Computed values

According to r2SCAN, intermetallic Pd6Cu3Ag2 [R-3m] has a σ_abs/V for a small spherical nanoparticle in water at λ = 400–700 nm of 20 μm²/μm³ and a σ_abs/V for a small spherical nanoparticle in water at λ = 700–1350 nm of 4.5 μm²/μm³.
According to r2SCAN, intermetallic Hf2ZrZn6 [P6/mmm] has a σ_abs/V for a small spherical nanoparticle in water at λ = 400–700 nm of 17 μm²/μm³ and a σ_abs/V for a small spherical nanoparticle in water at λ = 700–1350 nm of 6.8 μm²/μm³.
At the r2SCAN level, intermetallic VMnFe2 [F-43m] shows a σ_abs/V for a small spherical nanoparticle in water at λ = 400–700 nm of 11 μm²/μm³ and a σ_abs/V for a small spherical nanoparticle in water at λ = 700–1350 nm of 4.3 μm²/μm³.
According to r2SCAN, Hf4NiPd [P4/mcc] has a σ_abs/V for a small spherical nanoparticle in water at λ = 400–700 nm of 18 μm²/μm³ and a σ_abs/V for a small spherical nanoparticle in water at λ = 700–1350 nm of 3.8 μm²/μm³.
At the r2SCAN level, intermetallic Pd6SnBi2 [I4mm] shows a σ_abs/V for a small spherical nanoparticle in water at λ = 400–700 nm of 19 μm²/μm³ and a σ_abs/V for a small spherical nanoparticle in water at λ = 700–1350 nm of 3.5 μm²/μm³.
According to r2SCAN, Sr2MgPt7P3 (strontium magnesium platinum phosphide) [I-4m2] has a σ_abs/V for a small spherical nanoparticle in water at λ = 400–700 nm of 19 μm²/μm³ and a σ_abs/V for a small spherical nanoparticle in water at λ = 700–1350 nm of 3.9 μm²/μm³.
According to r2SCAN, intermetallic VMoCrMn [F-43m] has a σ_abs/V for a small spherical nanoparticle in water at λ = 400–700 nm of 7.4 μm²/μm³ and a σ_abs/V for a small spherical nanoparticle in water at λ = 700–1350 nm of 3.7 μm²/μm³.
At the r2SCAN level, intermetallic Sc3Ir [Immm] shows a σ_abs/V for a small spherical nanoparticle in water at λ = 400–700 nm of 18 μm²/μm³ and a σ_abs/V for a small spherical nanoparticle in water at λ = 700–1350 nm of 6.8 μm²/μm³.
According to r2SCAN, Au2Bi [Fd-3m] has a σ_abs/V for a small spherical nanoparticle in water at λ = 400–700 nm of 9.0 μm²/μm³ and a σ_abs/V for a small spherical nanoparticle in water at λ = 700–1350 nm of 4.3 μm²/μm³.
At the r2SCAN level, intermetallic Ta3Au2 [I4/mmm] shows a σ_abs/V for a small spherical nanoparticle in water at λ = 400–700 nm of 10 μm²/μm³ and a σ_abs/V for a small spherical nanoparticle in water at λ = 700–1350 nm of 4.6 μm²/μm³.
At the r2SCAN level, Y2CuGe (yttrium copper germanide) [Amm2] shows a σ_abs/V for a small spherical nanoparticle in water at λ = 400–700 nm of 20 μm²/μm³ and a σ_abs/V for a small spherical nanoparticle in water at λ = 700–1350 nm of 6.8 μm²/μm³.
At the r2SCAN level, intermetallic MgHfIn2 [P4/mmm] shows a σ_abs/V for a small spherical nanoparticle in water at λ = 400–700 nm of 9.0 μm²/μm³ and a σ_abs/V for a small spherical nanoparticle in water at λ = 700–1350 nm of 5.0 μm²/μm³.